DFT results

Crystal	Case	Method	Remark	Result
hydrogenated amorphous silicon carbonitride (SiCN:H) with 39% H (modelled as Si36N22C28H54)	reaction Si-H + CH3OH → Si-OCH3 + H2 of one molecule with one Si-H bond, at one 1.49 Å bond picked for a low product, with the attacked Si bonded to 1 H, 1 N and 2 C, and the leaving H to 1 Si, with the molecule beside it, before it reacts	r2SCAN+rVV10	the glass is a bond-switching model	distance from the attacked Si to the leaving H 1.49 Å; distance from the attacked Si to the molecule's O 4.19 Å; distance from the molecule's O to the transferred H 0.97 Å; distance from the leaving H to the transferred H 2.90 Å
a-SiN:H with 20 at.% H (Si<sub>44</sub>N<sub>62</sub>H<sub>26</sub> model)	reaction Si-H + H2S → Si-SH + H2 of one molecule with one Si-H bond, at one 1.48 Å bond picked as typical, with the attacked Si bonded to 2 H and 2 N, and the leaving H to 1 Si, with the molecule beside it, before it reacts	r2SCAN+rVV10	the glass is a bond-switching model; other bonds change too	distance from the attacked Si to the leaving H 1.48 Å; distance from the attacked Si to the molecule's S 3.37 Å; distance from the molecule's S to the transferred H 1.36 Å; distance from the leaving H to the transferred H 2.29 Å
hydrogenated amorphous silicon carbide (SiC:H) with 42% H (modelled as Si40C44H60)	reaction Si-H + H2O → Si-OH + H2 of one molecule with one Si-H bond, at one 1.48 Å bond picked as typical, with the attacked Si bonded to H at 1.48, C at 1.87, C at 1.89 and C at 1.90 Å, and the leaving H to 1 Si, with the molecule beside it, before it reacts	r2SCAN+rVV10	the glass is a bond-switching model	distance from the attacked Si to the leaving H 1.48 Å; distance from the attacked Si to the molecule's O 6.35 Å; distance from the molecule's O to the transferred H 0.97 Å; distance from the leaving H to the transferred H 5.62 Å